{"formula": "SnHgSeTe", "sg": "R3m", "xc": "PET-OMAD-S (machine-learned potential)", "lowest optical-branch frequency at the BZ center (negative for an imaginary mode) [cm^-1]": 61.31}
{"formula": "InBNP", "sg": "P3m1", "xc": "rev-vdW-DF2", "lowest optical-branch frequency at the BZ center (negative for an imaginary mode) [cm^-1]": -63.04}
{"formula": "MgZn2S2Se", "sg": "P3m1", "case": "+1.5% biaxial strain in the (0001) plane", "xc": "GGA-PBE", "lowest optical-branch frequency at the BZ center (negative for an imaginary mode) [cm^-1]": 55.07, "ε∞ (isotropic average)": 5.674, "zero-frequency electronic refractive index (directional average)": 2.382}
{"formula": "InS", "case": "sheet", "xc": "DFT-LDA", "lowest optical-branch frequency at the BZ center (negative for an imaginary mode) [cm^-1]": 42.77}
{"formula": "cubic Ca₂Ge", "case": "+4.5% biaxial strain in the (001) plane, other dimensions held", "xc": "GGA-PBE", "lowest optical-branch frequency at the BZ center (negative for an imaginary mode) [cm^-1]": 125.5}
{"formula": "YPtSb", "sg": "F4̄3m", "xc": "GGA-PBEsol", "lowest optical-branch frequency at the BZ center (negative for an imaginary mode) [cm^-1]": 131.9}
{"formula": "SiGe₇", "sg": "Pmm2", "case": "+0.75% shear strain between [100] and [010]", "xc": "DFT-LDA", "lowest optical-branch frequency at the BZ center (negative for an imaginary mode) [cm^-1]": 77.00}
{"formula": "BiSbSeTe₂", "sg": "R3m", "xc": "PET-OMat-S+D3(BJ) (machine-learned potential)", "lowest optical-branch frequency at the BZ center (negative for an imaginary mode) [cm^-1]": 45.94}